Computed values

When Nb hopping between interstitial positions in tungsten nitride (WN) (space group Pm3̄m) is calculated with DFT (r2SCAN), the Bader charge of Nb (in the lowest state) is 1.76 e, the magnetic moment of Nb (in the lowest state) is 0 μB, the relaxation volume (in the lowest state) is 8.8 Å³ and the shortest Nb-N distance (in the lowest state) is 2.16 Å.